First-principles data

Ca6SeTe5 (C2/m, no. 12), point defect Bi_{Te} (site 1 of 3), 1 in every 20 substituted by SOGGA11-X (remark: doubtful) -> theoretical maximum bandgap in the neighbourhood of the Fermi energy 2.178 eV